DFT results

Ba2SiSe4 (P21/m), Br on Se's site, site 2e at 0.64 0.25 0.95 / HSE06 (remark: further charges may be stable) / (+1/-1) level relative to the valence band maximum 2.01 eV / (+1/-1) level's depth below the conduction band minimum 1.24 eV
cubic perovskite cesium calcium fluoride (#221), substitutional S on the F site (SF) / HSE06 (remark: further charges may be stable) / (0/-1) level relative to the valence band maximum 4.99 eV / (0/-1) level's depth below the conduction band minimum 4.25 eV